DFT results

## Hf6ZnGa2 (P-62m), neutral Hf-on-Ga antisite, 27-atom cell
r2SCAN results
mean outward shift of the defect site's first shell of neighbours: 0.081 Å
largest shift of a host atom: 0.165 Å

## Rh5Ni2 (I4/mmm), neutral Ni antisite on the Rh site (site 3 of 3), 35 atoms per supercell
r2SCAN results
mean outward shift of the defect site's first shell of neighbours: -0.018 Å
largest shift of a host atom: 0.021 Å

## WTiMo2Se8 (Pmm2), neutral Mo vacancy (site 2 of 2), 24 atoms per supercell
r²SCAN+rVV10 results
mean outward shift of the defect site's first shell of neighbours: 0.038 Å
largest shift of a host atom: 0.474 Å

## MnPt3Sb8 (R-3), neutral Sb vacancy (next to 3 Pt and 1 Sb), 24-atom cell
PBEsol results
remark: not the ground state
mean outward shift of the defect site's first shell of neighbours: -0.044 Å
largest shift of a host atom: 0.356 Å

## SrYPt2Ga2 (C2/m), neutral Pt vacancy, 24-atom cell
r2SCAN results
mean outward shift of the defect site's first shell of neighbours: 0.068 Å
largest shift of a host atom: 0.225 Å

## CaInO2Cl (C2/m), neutral O vacancy (next to 1 Ca and 3 In), 30-atom cell
r2SCAN results
mean outward shift of the defect site's first shell of neighbours: -0.053 Å
largest shift of a host atom: 0.189 Å

## Ti3CuZn2 (P4/mmm), neutral Ti vacancy (next to 4 Cu, 4 Ti and 4 Zn), 24 atoms per supercell
r2SCAN results
mean outward shift of the defect site's first shell of neighbours: -0.048 Å
largest shift of a host atom: 0.122 Å

## HfZrPtTe6 (P3m1), neutral Te vacancy (site 5 of 6), 36 atoms per supercell
r²SCAN+D3(BJ) results
mean outward shift of the defect site's first shell of neighbours: 0.117 Å
largest shift of a host atom: 0.118 Å

## Nb2Ge (I4/mcm), neutral Ge vacancy, 24-atom cell
r2SCAN results
mean outward shift of the defect site's first shell of neighbours: -0.092 Å
largest shift of a host atom: 0.124 Å

## PtAgF6 (R-3), neutral Pt antisite on the Ag site, 32 atoms per supercell
r2SCAN results
mean outward shift of the defect site's first shell of neighbours: -0.201 Å
largest shift of a host atom: 0.221 Å

## Mo2Ru2CN (Pm), neutral Ru vacancy (next to 1 C and 2 N), 36-atom cell
r2SCAN results
mean outward shift of the defect site's first shell of neighbours: 0.057 Å
largest shift of a host atom: 0.101 Å

## La3Fe2Cu2Si4 (Immm), neutral Fe vacancy, 33-atom cell
r2SCAN results
mean outward shift of the defect site's first shell of neighbours: 0.017 Å
largest shift of a host atom: 0.057 Å

## TiAu8 (I4/mmm), neutral Au vacancy (next to 10 Au and 2 Ti), 27 atoms per supercell
r2SCAN results
mean outward shift of the defect site's first shell of neighbours: -0.074 Å
largest shift of a host atom: 0.185 Å

## KH3Cu2Se2O10 (C2/m), neutral Cu vacancy, 36-atom cell
r2SCAN results
mean outward shift of the defect site's first shell of neighbours: 0.106 Å
largest shift of a host atom: 0.407 Å

## La2Rh2Au (Cmmm), neutral La vacancy, 25 atoms per supercell
r2SCAN results
mean outward shift of the defect site's first shell of neighbours: 0.039 Å
largest shift of a host atom: 0.289 Å

## Ti4SiC2Sb (P-6m2), neutral C vacancy, 32 atoms per supercell
r2SCAN results
mean outward shift of the defect site's first shell of neighbours: 0.063 Å
largest shift of a host atom: 0.066 Å

## Sr3Fe2O4Cl2 (I4/mmm), neutral Fe vacancy, 33 atoms per supercell
r2SCAN results
mean outward shift of the defect site's first shell of neighbours: 0.220 Å
largest shift of a host atom: 0.243 Å

## La2Ag3CuSn4 (P-4m2), neutral Sn vacancy (site 2 of 3), 30 atoms per supercell
PBEsol results
mean outward shift of the defect site's first shell of neighbours: -0.842 Å
largest shift of a host atom: 0.861 Å

## WVS2Se2 (Pm), neutral vanadium antisite on the W site (site 2 of 2), 24 atoms per supercell
r²SCAN+D3(BJ) results
mean outward shift of the defect site's first shell of neighbours: -0.048 Å
largest shift of a host atom: 0.058 Å

## Hf2TiSi2 (P4/mbm), neutral Ti antisite on the Hf site, 30 atoms per supercell
r2SCAN results
mean outward shift of the defect site's first shell of neighbours: -0.043 Å
largest shift of a host atom: 0.060 Å

## Be2Zn3S3Se2 (R3m), neutral Zn vacancy (next to 3 S and 1 Se), 70 atoms per supercell
r2SCAN results
mean outward shift of the defect site's first shell of neighbours: -0.128 Å
largest shift of a host atom: 0.189 Å

## Sc4SnC2Sb (P-6m2), neutral Sb vacancy, 32-atom cell
r2SCAN results
mean outward shift of the defect site's first shell of neighbours: 0.016 Å
largest shift of a host atom: 0.035 Å

## Ba3Sr3Ca8 (P-1), neutral Ca vacancy (next to 2 Ba, 6 Ca and 4 Sr), 28-atom cell
r2SCAN results
mean outward shift of the defect site's first shell of neighbours: 0.000 Å
largest shift of a host atom: 0.186 Å

## CuInHf2O6 (R3), neutral Hf vacancy (site 1 of 2), 40 atoms per supercell
r²SCAN+D3(BJ) results
mean outward shift of the defect site's first shell of neighbours: 0.217 Å
largest shift of a host atom: 0.855 Å

## InAl2NP2 (I-4m2), neutral Al antisite on the P site, 30 atoms per supercell
r2SCAN results
mean outward shift of the defect site's first shell of neighbours: 0.089 Å
largest shift of a host atom: 0.305 Å

## TiIr2Co3Al2 (P-4m2), neutral Co vacancy (14-fold site), 32 atoms per supercell
r2SCAN results
mean outward shift of the defect site's first shell of neighbours: -0.029 Å
largest shift of a host atom: 0.150 Å

## Ag6Zn6Sn (C2/m), neutral Ag vacancy (site 1 of 3), 26 atoms per supercell
r2SCAN results
mean outward shift of the defect site's first shell of neighbours: -0.042 Å
largest shift of a host atom: 0.158 Å

## Hf3Cr2Mn7 (C2/m), neutral Hf vacancy (16-fold site), 36-atom cell
PBEsol results
mean outward shift of the defect site's first shell of neighbours: -0.034 Å
largest shift of a host atom: 0.178 Å

## CdHgZn5Te7 (R3m), neutral Zn vacancy (site 1 of 5), 42 atoms per supercell
r2SCAN results
mean outward shift of the defect site's first shell of neighbours: -0.103 Å
largest shift of a host atom: 0.148 Å

## In4Ga3P2As5 (R3m), neutral In vacancy (site 3 of 4), 42 atoms per supercell
r2SCAN results
mean outward shift of the defect site's first shell of neighbours: -0.380 Å
largest shift of a host atom: 0.386 Å

## Ta2W5Mo (Pbam), neutral W vacancy (site 1 of 3), 32 atoms per supercell
r2SCAN results
mean outward shift of the defect site's first shell of neighbours: -0.038 Å
largest shift of a host atom: 0.067 Å

## Sr2Pd3InGe4 (P-4m2), neutral Sr vacancy, 30-atom cell
r2SCAN results
mean outward shift of the defect site's first shell of neighbours: -0.023 Å
largest shift of a host atom: 0.104 Å